Computed values

Hf₂ZrNi₄Sb₄ (space group I4̄2m) by r²SCAN => NLO coefficient d_powder 103 pm/V, largest second-harmonic generation d coefficient for all-parallel polarisations 140 pm/V, Miller's delta 0.023 pm/V
Li4Al3Ge3O12I (space group P-43n) by r²SCAN => NLO coefficient d_powder 0.66 pm/V, largest second-harmonic generation d coefficient for all-parallel polarisations 0.90 pm/V, real part of the refractive index 1.632, Miller's delta 0.143 pm/V
BaSi₂P₂ (space group P4₂mc) by r²SCAN => NLO coefficient d_powder 29.6 pm/V, largest second-harmonic generation d coefficient for all-parallel polarisations 58.0 pm/V, Miller's delta 0.045 pm/V
PdB2O4 (space group I-42d) by r²SCAN => NLO coefficient d_powder 0.32 pm/V, largest second-harmonic generation d coefficient for all-parallel polarisations 0.44 pm/V, Miller's delta 0.010 pm/V
K2Zn2Si8O19 (space group C2) by r²SCAN => NLO coefficient d_powder 0.21 pm/V, largest second-harmonic generation d coefficient for all-parallel polarisations 0.32 pm/V, Miller's delta 0.065 pm/V
lanthanum niobate (space group Cmc2₁) by r²SCAN => NLO coefficient d_powder 6.28 pm/V, largest second-harmonic generation d coefficient for all-parallel polarisations 9.21 pm/V, Miller's delta 0.098 pm/V
MgZrIrAl (space group F4̄3m) by r²SCAN => NLO coefficient d_powder 11.3 pm/V, largest second-harmonic generation d coefficient for all-parallel polarisations 15.4 pm/V, real part of the refractive index 4.179, Miller's delta 0.003 pm/V
Pr4O4Se3 (space group Amm2) by r²SCAN => NLO coefficient d_powder 26.7 pm/V, largest second-harmonic generation d coefficient for all-parallel polarisations 47.7 pm/V, Miller's delta 0.114 pm/V
rhombohedral alite (tricalcium silicate) by r²SCAN => NLO coefficient d_powder 0.84 pm/V, largest second-harmonic generation d coefficient for all-parallel polarisations 1.17 pm/V, Miller's delta 0.099 pm/V
Ho3GaO6 (space group Cmc21) by r²SCAN => NLO coefficient d_powder 0.95 pm/V, largest second-harmonic generation d coefficient for all-parallel polarisations 1.68 pm/V, Miller's delta 0.040 pm/V
CaTaO2N (space group Pmc21) by r²SCAN => NLO coefficient d_powder 12.8 pm/V, largest second-harmonic generation d coefficient for all-parallel polarisations 26.2 pm/V, Miller's delta 0.097 pm/V
Y₃CuSiSe₇ (space group P6₃) by r²SCAN => NLO coefficient d_powder 4.97 pm/V, largest second-harmonic generation d coefficient for all-parallel polarisations 9.10 pm/V, Miller's delta 0.015 pm/V